Calculated properties

Task: estimate the mBJ+SOC result for NaYbS2 in R-3m, no. 166 (remark: 4f levels left out).
Answer: hole mass (harmonic mean over directions) 0.731 m_e

Task: estimate the PBE+D3(BJ) result for ordered W0.5Mo0.5Se2 in P-6m2, no. 187.
Answer: hole mass (harmonic mean over directions) 0.873 m_e

Task: estimate the GGA-PBEsol result for Cd2MnSeTe2 in Imm2 (-2% biaxial strain in the (001) plane) (remark: doubtful: the gap is so narrow that the bands may be inverted).
Answer: hole mass (harmonic mean over directions) 0.103 m_e

Task: estimate the GGA-PBE result for BeY3PS4 in P-43m, no. 215.
Answer: hole mass (harmonic mean over directions) 1.007 m_e, shear modulus (Hill average) 33.92 GPa, Young's modulus (Hill average) 88.43 GPa, elastic constant C11 105.9 GPa and elastic constant C12 59.63 GPa

Task: estimate the GGA-PBEsol result for TeMoO6 in P4/mbm, no. 127 (under 15 GPa) (remark: doubtful).
Answer: hole mass (harmonic mean over directions) 1.842 m_e

Task: estimate the PW91 result for high quartz (silicon dioxide) ([1-100] axis strained by -3.6%, remaining dimensions unchanged) (remark: doubtful).
Answer: hole mass (harmonic mean over directions) 2.429 m_e

Task: estimate the r²SCAN result for strontium aluminum niobate in P4/mmm, no. 123 (lattice fixed to that of Sr2ScNbO6) (remark: doubtful).
Answer: hole mass (harmonic mean over directions) 1.339 m_e

Q: What does DFT-LDA give for Ga2Al2SbPAs2 in Aem2?
A: The hole mass (harmonic mean over directions) is 0.148 m_e.

Q: What does GGA-PBEsol give for In2AlAs3 in C222, no. 21?
A: The hole mass (harmonic mean over directions) is 0.068 m_e and the energy relative to the I-4m2 order is -3.447 meV/atom.

Q: What does GGA-PBEsol give for MgHfTa2O8 in P2, no. 3?
A: The hole mass (harmonic mean over directions) is 2.245 m_e, the shear modulus (Hill average) is 74.99 GPa, the Young's modulus (Hill average) is 196.4 GPa, the Poisson's ratio (Hill average) is 0.310 and the longitudinal speed of sound in a polycrystal is 5.715 km/s.

Q: What does RPBE give for Pb2TiSnO6 in P4mm, no. 99?
A: The hole mass (harmonic mean over directions) is 0.692 m_e.

Task: estimate the TPSS result for ordered Sc0.25Al0.75N in P3m1, no. 156.
Answer: hole mass (harmonic mean over directions) 1.375 m_e

Task: estimate the optB88-vdW result for Lu4Ti3O12 in R-3, no. 148 (under biaxial strain of -2% in the (0001) plane) (remark: doubtful).
Answer: hole mass (harmonic mean over directions) 1.088 m_e

Q: What does RPBE give for In2GaAl3N6 in P31m, no. 157 (uniaxial strain ε = +1.2% along [0001])?
A: The hole mass (harmonic mean over directions) is 0.470 m_e.

Task: estimate the GGA-PBE result for RbO4Cl in F-43m, no. 216 (under biaxial strain of +1.2% in the (001) plane) (remark: doubtful).
Answer: hole mass (harmonic mean over directions) 3.416 m_e

Q: What does GGA-PBE give for ordered Na0.5Li0.5BO2 in I-4, no. 82 (uniaxial strain ε = -2.4% along [110])?
A: The hole mass (harmonic mean over directions) is 3.903 m_e, the energy relative to the unstrained cell is 2.800 meV/atom and the uniaxial stress, positive in tension is -4.304 GPa.

Task: estimate the PBE+D3(BJ) result for ordered In0.625Ga0.375Se0.625S0.375 in Pm, no. 6.
Answer: hole mass (harmonic mean over directions) 0.203 m_e

Q: What does GGA-PBEsol give for ordered Cd0.25Zn0.75S0.5Te0.5 in Cmm2, no. 35?
A: The hole mass (harmonic mean over directions) is 0.217 m_e.

Q: What does GGA-PBEsol give for ordered Cs0.5Rb2.5AuGe4 in Pmm2, no. 25 (remark: doubtful)?
A: The hole mass (harmonic mean over directions) is 0.473 m_e.

Task: estimate the LAK result for YGaN2 in I41/amd, no. 141.
Answer: hole mass (harmonic mean over directions) 0.594 m_e

Q: What does GGA-PBEsol give for CuPt-ordered Ga0.5Al0.5As?
A: The hole mass (harmonic mean over directions) is 0.175 m_e.

Task: estimate the GLLB-SC result for ordered AlTe0.5Se0.25S0.25 in P3m1, no. 156 (uniaxial strain ε = +1% along [1-100]).
Answer: hole mass (harmonic mean over directions) 0.397 m_e

Task: estimate the GGA-PBE result for HfGeSi2O8 in I-4m2, no. 119.
Answer: hole mass (harmonic mean over directions) 2.142 m_e

Task: estimate the GGA-PBE result for SnCdO2 in P4mm (at 6 GPa) (remark: doubtful: the gap is so narrow that the bands may be inverted).
Answer: hole mass (harmonic mean over directions) 0.538 m_e